First-principles data

crystal	symmetry	system	functional	remark	theoretical bandgap energy [eV]	measured
tetragonal HfMoNb	I4mm	-	PBEsol+DMFT	-	0.00	-
tetragonal calcium titanium oxide	I4/mcm	-2.25% strain along [001], no Poisson relaxation	SCAN0	-	4.95	unstrained CaTiO3 (perovskite): band gap 3.5 eV (approximate value)
trigonal W$_2$CoPd$_2$Si$_4$	P3m1	-	SOGGA11	-	0.00	-
zincblende beryllium selenide	F$\bar{4}$3m	-3% biaxial (111) strain at constant perpendicular cell length	TASK	-	3.61	unstrained BeSe (F-43m): band gap 4.0 eV
tetragonal TaRuN	P4/nmm	-	HSE06 hybrid DFT	-	0.00	-
cubic NpAl$_3$	Pm$\bar{3}$m	uniaxial strain ε = +1.5% along [110]	r2SCAN meta-GGA	not the ground state	0.00	-
tetragonal NaCu$_2$VS$_4$	P$\bar{4}$2m	-	SCAN	-	1.15	-
tetragonal VCu$_8$	I4/mmm	-	HSE06 hybrid DFT	not the ground state	0.00	-